Compound; System; Theory; Remark; Result
N-decorated O vacancy near the interface of amorphous SiO₂ on amorphous InGaZnO₄ (interface model 2); 1.3 Å from interface 2 on the amorphous InGaZnO₄ side; TASK; "one site in one model; a metastable level in HSE06; includes a wider rearrangement of the stack; the same calculation in HSE06 missed its lab check"; "thermodynamic transition level ε(+2/+1) relative to the valence band maximum of amorphous InGaZnO₄ 1.23 eV; thermodynamic transition level ε(+1/0) relative to the valence band maximum of amorphous InGaZnO₄ 1.17 eV"
V_Ga + 3H complex near the amorphous Al₂O₃/amorphous InGaZnO₄ interface; 0.4 Å from interface 1 on the amorphous InGaZnO₄ side; DFT-r2SCAN; "one site in one model; a metastable level in HSE06; includes a wider rearrangement of the stack; the same calculation in HSE06 missed its lab check"; "thermodynamic transition level ε(+4/+3) relative to the valence band maximum of amorphous InGaZnO₄ 1.25 eV; thermodynamic transition level ε(+3/+2) relative to the valence band maximum of amorphous InGaZnO₄ 0.19 eV"
O vacancy in the vicinity of the a-InGaZnO₄/a-HfO₂ interface; 4.1 Å deep in the a-InGaZnO₄ layer measured from interface 2, bonded to 1 Ga and 3 In; DFT-r2SCAN; "one site in one model; one charge is only metastable; the glass itself may hold the carrier; the same calculation in HSE06 missed its lab check"; thermodynamic transition level ε(+1/0) relative to the valence band maximum of amorphous InGaZnO₄ 1.66 eV